Calculated properties

MACE-MPA-0 (machine-learned potential) run on lanthanum silver copper arsenide La2AgCu3As4 in C222, orthorhombic, Ge substitutional on As (Ge_{As}) (site 2 of 3), on 1 of 12 sublattice sites finished: substitution energy E_sub = 0.1 eV
HSE06 run on molybdenum carbide Mo2C in Pnnm, orthorhombic (remark: doubtful: it includes the strain energy of another functional's geometry) finished: formation enthalpy = -0.1 eV atom⁻¹ [measured: Mo2C (hexagonal, P63/mmc): formation enthalpy -11 kcal/mol]
r2SCAN run on Zr8Sn in I4/mmm, (110) surface, 13.6 Å film finished: work function = 3.9 eV
HSE06 run on La4N2O3 (010) in C2/m, monoclinic, 3.7 Å thick film finished: electron affinity = 1.3 eV
HISS run on Co5Pd in P-3m1, (10-10) surface, 6.6 Å film (remark: doubtful: it includes the strain energy of another functional's geometry) finished: surface energy per unit area = 1.6 J m-2
PET-OMAD-S (machine-learned potential) run on Sr2NH in Fd-3m finished: polycrystalline longitudinal elastic wave velocity vl = 4.834 km s⁻¹, transverse sound velocity vt of the polycrystalline aggregate = 3.035 km s⁻¹, Debye temperature (elastic) = 372.2 K
HSE06+D3 run on ZrMo2O8 in P-3m1 finished: B0 = 34 GPa [measured: ZrMo2O8 (ε): bulk modulus 74 GPa]
PBEsol run on Hg4CdSeTe4 in P1, triclinic finished: V/N = 33 A^3/atom
HSE06 run on Ga5InP3As3 in P3m1, trigonal, neutral Li interstitial (Li_{i}), 36-atom supercell, referenced to the pure elements (remark: doubtful: it includes the strain energy of another functional's geometry) finished: formation enthalpy = 0.7 eV
rVV10 run on Bi2OS2 in C2/m, sheet, 1 layer finished: electron affinity = 3.6 eV
PBEsol run on rubidium lanthanum bismuth selenide Rb2LaBiSe4 in P2/m, monoclinic, neutral Bi on the La site (Bi_{La}), 32-atom supercell, referenced to the pure elements finished: formation enthalpy = 4.0 eV
LDA run on AgC4NH3I in P-1, triclinic, Ga substitutional on C (Ga_{C}) (site 3 of 4), on 1 of 16 sublattice sites (remark: doubtful: it includes the strain energy of another functional's geometry) finished: substitution energy E_sub = 2.4 eV
r2SCAN+D3(BJ)-ATM+SOC run on MoWS2Se2 in P2/m, monoclinic, atomically thin sheet, 1-layer (remark: doubtful: it includes the strain energy of another functional's geometry) finished: formation enthalpy = -0.8 eV atom⁻¹
PBEsol run on intermetallic FeCoNi4 in Pmm2, orthorhombic, neutral H interstitial (H_{i}), 36-atom simulation cell finished: density of states N(E) averaged over approximately EF ± 0.4 eV = 1.095 states/eV per atom, near-EF spin polarization = -55.40 %, net μ_spin per cell = 40.29 μB, highest spin moment of any atom = 2.658 μB
r2SCAN run on CdSn3Se4 in R-3m, (10-10) surface, 3.6 Å film finished: E_vac − E_VBM = 4.9 eV
PET-MAD-S 1.6 (machine-learned potential) run on Ga8N2AsP3Sb2 in C2, monoclinic finished: formation enthalpy = -0.3 eV atom⁻¹
TASK run on lanthanum iron aluminum oxide La2FeAlO6 in I4/m, tetragonal, Cd substitutional on Fe (Cd_{Fe}), on 1 of 4 sublattice sites (remark: not the ground state) finished: net μ_spin per cell = 14 μB, highest spin moment of any atom = 4.192 μB
BEEF-vdW run on intermetallic SrCo2Ga2, (100) surface slab, roughly 10 angstroms thick finished: density of states N(E) averaged over approximately EF ± 0.2 eV = 0.734 states/eV per atom, near-EF spin polarization = -27.11 %, highest spin moment of any atom = 1.147 μB
r2SCAN run on hafnium titanium vanadium nitride HfTi3VN5 in Cm, monoclinic, neutral vanadium on the Ti site (site 3 of 3), 30-atom simulation cell finished: average outward displacement of the defect's nearest neighbors = 0.005 angstrom, largest displacement magnitude among host-lattice atoms = 0.136 angstrom
PBEsol run on iron germanide Fe13Ge3 in Pm-3m, cubic finished: density of states N(E) averaged over approximately EF ± 0.4 eV = 0.974 states/eV per atom, near-EF spin polarization = -1.07 %, highest spin moment of any atom = 2.478 μB
optB86b-vdW run on Si2GeSn in Fmm2, orthorhombic finished: calculated band gap Eg = 0.0 eV
HISS run on Ga3InTeSe3 in Cm, monoclinic finished: calculated band gap Eg = 1.7 eV
r2SCAN+rVV10 run on intermetallic MgZrNi2Bi2 (110) in I-42d, tetragonal, 4.4 Å thick film finished: electron affinity = 3.7 eV
EAM (force field) run on intermetallic PdCu3Ag5 in Imm2, orthorhombic finished: B0 = 120 GPa
rev-vdW-DF2 run on MoW2Se4Te2 in Cm, monoclinic finished: harmonic average of the effective mass of holes over crystal directions = 1.047 mₑ
MS1 run on ytterbium manganese antimonide YbMnSb2 in P4/nmm, tetragonal, neutral Sb vacancy defect (v_{Sb}) (8-fold site), 32-atom supercell, referenced to the pure elements (remark: doubtful: it includes the strain energy of another functional's geometry) finished: formation enthalpy = 0.6 eV
LDA run on zirconium zinc nitride Zr3Zn3N in Fd-3m, cubic, P substitutional on N (P_{N}), on 1 of 4 sublattice sites (remark: doubtful: the average over energy may be far from the value at the Fermi level itself, and can even change the other way) finished: density of states N(E) averaged over approximately EF ± 0.4 eV = 0.657 states/eV per atom
PBEsol run on Nb2ZrCN2 in P-3m1, trigonal, Hf substitutional on Zr (Hf_{Zr}), on 1 of 4 sublattice sites finished: density of states N(E) averaged over approximately EF ± 0.4 eV = 0.371 states/eV per atom
PET-OMAD-S (machine-learned potential) run on titanium tungsten phosphide Ti2WP2 in P4/mbm, tetragonal finished: V/N = 14 A^3/atom
PBEsol+DMFT run on Al2Ti8C3N3 in P3m1, trigonal, O substitutional on N (O_{N}) (site 2 of 3), 11.1% O-doped finished: largest persistent d-electron local moment in the paramagnet = 0.115 μB, largest instantaneous d-shell magnetic moment = 1.555 μB
PBEsol run on yttrium iron nickel germanide Y2FeNiGe4 in Amm2, orthorhombic finished: V/N = 17 A^3/atom
PBEsol run on tantalum zinc gallium carbide Ta4ZnGaC2 in P-6m2, hexagonal, (11-20)-oriented surface, 4.6 Å thick film (remark: doubtful) finished: density of states N(E) averaged over approximately EF ± 0.2 eV = 0.550 states/eV per atom